Calculated properties

* amorphous oxide with a metal composition of In:Ga:Zn = 1:2:1, O atom (bonded to 2 In, 1 Ga and 1 Zn at 1.91 to 2.20 Å), no defects, quench #7: r2SCAN with semicore states (remark: such values missed their lab check; a learned potential made the glass) NQCC C_Q for ¹⁷O -2.48 MHz
* amorphous In-Ga-O with In:Ga = 1:5, O atom (bonded to 3 Ga; 3.72 Å from the defect) at interstitial H (charge -1; as H on metal; nearest metals Ga at 1.6 Å, Ga at 1.7 Å, Ga at 2.7 Å, Ga at 3.1 Å and Ga at 3.1 Å): r²SCAN (remark: such values missed their lab check; a learned potential made the glass; usually not the lowest form at this charge) NQCC C_Q for ¹⁷O 6.14 MHz, η_Q 0.06